First-principles data

1. reactant complex of the gas-phase protolysis CuCl + HN(CH3)2 → Cu(N(CH3)2) + HCl, spin-zero state: ωB97X-D3(BJ) copper–chlorine distance for the bond that the reaction cleaves 2.09 Å, Cu-Cl Mayer bond order (bond broken by the reaction) 0.98, hydrogen–nitrogen distance for the bond that the reaction cleaves 1.02 Å, H-N Mayer bond order (bond broken by the reaction) 0.96, r(Cu–N) for the bond made in the reaction 1.96 Å, Cu–N Mayer BO (bond made in the reaction) 0.50
2. [Sn(C₃H₄N₂)(OH)(H₂O)₂]⁺(aq), seesaw, singlet, ligand bound by 1 ring N, protonated at ring N; ligand, in any protonation state: pyrazole: B3LYP-D4/C-PCM with 12 explicit outer waters avg. d(Sn–N_ring) 2.335 Å, average Sn–OH bond length 2.108 Å, average Sn–OH₂ bond length 2.510 Å, total number of HBs donated to the outer solvating waters 6, no. of H-bonds accepted from outer H₂O 3
3. Ga–O bond cleavage in the Ga silicate cluster model [Ga(OH)₃-OSi(OH)₃]⁻ by OH⁻ in aqueous solution, with 3 extra water molecules treated explicitly, 1 mol L⁻¹ etchant, via hydrolysis: PBE0-D3(BJ)/SMD//B3LYP-D4 (remark: this method missed its lab check; the change with temperature is unreliable; continuum solvation is poor at so high a charge; the metal has fewer neighbors than in many solids, so may react far more easily than its film; the metal may hold too few waters; ωB97M-V's barriers on metals are below measured ones; forms with a further bridge, which can be much lower, were left out) log₁₀(k_TST/s⁻¹) per bond (80 °C, [etchant] = 1 M) 5.7
4. breakup of surface-bound Rh(CO) into surface-bound Rh and CO fragments on (111)-oriented rhodium predosed with oxygen to a surface density of 7.9 atoms/nm², surface cell area 1.01 nm²: harmonic transition-state theory on r2SCAN+rVV10//rev-vdW-DF2 (remark: the same calculation in rev-vdW-DF2 missed its lab check on clean surfaces' barriers; the layer rearranges into a higher form than its reference, and a lower one may exist; the search may have missed a lower arrangement of the layer; the slab's lower magnetic state isn't used) log10 of the forward rate coefficient in s⁻¹ at 200 °C 6.4, log10 of the forward rate coefficient in s⁻¹ at 300 °C 7.5, log10 of the forward rate coefficient in s⁻¹ at 400 °C 8.3, log₁₀(k_−1/s⁻¹), reverse step, per site with θ = 1 for each reacting adsorbate, T = 300 °C 6.4